Calculated properties

Within PET-OMAD-S (machine-learned potential), Cu₇In₃ (space group C2) (+2% uniaxial strain parallel to [010]) is found to have an E_strain of 1.331 meV atom⁻¹ and an axial stress under uniaxial loading (tensile positive) of 1.577 GPa.

Experiment gives unstrained BN (h-BN, P63/mmc) a density of 2.28 g/cm³ (298 K). Experiment gives unstrained BN (hexagonal, P63/mmc) a = 2.5, c = 6.66 Å (298 K). Within r2SCAN+rVV10, h-BN (+1% uniaxial strain parallel to [0001]) is found to have a cell length a of 2.501 Å, a unit cell dimension c of 6.597 Å, a mass per unit volume of 2.306 g/cm^3, a mean distance to the closest neighbouring atom of 1.444 Å, a shortest bond length from B to its first coordination sphere of 1.444 Å and a first-shell B bond distance (max.) of 1.444 Å.

Within r2SCAN meta-GGA, Ti₅Se₄ (space group I4/m) ((001) plane strained biaxially by -1.5%) is found to have a strain along the (001) plane normal of 0.915 %.

A sheet of WSSe (in-plane ε_xx = ε_yy = +0.75%) was studied in GFN1-xTB (tight binding), where its E_strain equals 1.386 meV atom⁻¹ and its mean normal membrane stress (tension positive) equals 0.951 N/m.

Within r2SCANh, Hf₂ZrS₃Se₃ (space group P3m1) (+1.5% biaxial (0001) strain at constant perpendicular cell length) is found to have a theoretical band gap E_g of 1.21 eV.

Pb₃CdSeTe₃ (space group Pmmm) was studied in r2SCAN meta-GGA, where its average volume per atom equals 31.7 Å^3/atom.

Within DFT (PBE), Pb₄Ti₂Sb₂O₁₃ (space group Imm2) ((100) plane strained biaxially by +0.75%) is found to have a m_e* of 0.32 m_e.

GeTiO₄ (space group P4̄m2) (keeping the GeSnO₄ lattice) was studied in r2SCAN meta-GGA, where its theoretical direct gap E_g,dir equals 2.073 eV.

Within PBE+U, Cs₂FeF₄ (space group I4/mmm) is found to have a formation energy per atom of -2.83 eV per atom.

ZrNiSi₄ (space group R3̄m) (keeping the TiNiSi₄ lattice) was studied in WC, where its D(E) averaged from about 0.2 eV below to about 0.2 eV above E_F equals 0.255 states/eV per atom.

Within DFT (PBEsol), ordered Hf₀.₅Ti₀.₅NbO₄ (space group C222) is found to have a maximum site-projected spin moment of 0.435 μ_B.

Within r2SCAN meta-GGA, SrPbAsI (space group Pmm2) (under an applied pressure of 2 GPa) is found to have a theoretical direct gap E_g,dir of 1.323 eV.

TaVS₅ (space group Pm) was studied in DFT (PBEsol), where its formation energy per atom equals -0.55 eV per atom.

KTlSnF6 (space group P3m1) was studied in DFT (PBE) (remark: without LO-TO splitting), where its highest optical phonon frequency at Γ equals 522 cm^-1.

ordered Ga₀.₂Al₀.₈P (space group Cm) ((001) plane strained biaxially by -1%) was studied in DFT (PBEsol), where its hole eff. mass (directional harmonic avg.) equals 0.323 m_e, its E_strain equals 2.049 meV atom⁻¹ and its average in-plane stress (σ_xx + σ_yy)/2 (tensile > 0) equals -1.567 GPa.

Within HSE06@PBE, Ge₂SiN₄ (space group Pm) (+2% uniaxial strain parallel to [010]) is found to have a theoretical direct gap E_g,dir of 4.647 eV.

Within DFT (PBE), NbV₂WSi₈ (space group Pmmm) (under an applied pressure of 8 GPa) is found to have a D(E) averaged from about 0.4 eV below to about 0.4 eV above E_F of 0.330 states/eV per atom.

Ti₃VO₈ (space group Cm) ((001) plane strained biaxially by +0.5%) was studied in DFT (PBE), where its average volume per atom equals 11.6 Å^3/atom.

Within r2SCAN meta-GGA, ordered AlSb₀.₅As₀.₅ (space group P4̄m2) is found to have a m_e* of 0.18 m_e.

InSbSe₃ (space group R3m) was studied in DFT-LDA, where its D(E) averaged from about 0.2 eV below to about 0.2 eV above E_F equals 0.416 states/eV per atom.

Within DFT-LDA, ordered Cd₀.₈Hg₀.₂Te (space group Imm2) (+1% uniaxial strain parallel to [100]) is found to have a hole eff. mass (directional harmonic avg.) of 0.091 m_e, an E_strain of 0.412 meV atom⁻¹ and an axial stress under uniaxial loading (tensile positive) of 0.398 GPa.

HfGeO₄ (space group Cmmm) was studied in DFT-LDA, where its hole eff. mass (directional harmonic avg.) equals 1.615 m_e.

Fe₃Co₄Ni₂Si₃ (space group P3̄m1) was studied in AM05 (remark: doubtful: it includes the strain energy of another functional's geometry), where its formation energy per atom equals -0.39 eV per atom.

LiGa₃ (space group Pm3̄m) was studied in DFT (PBEsol), where its average volume per atom equals 15.9 Å^3/atom.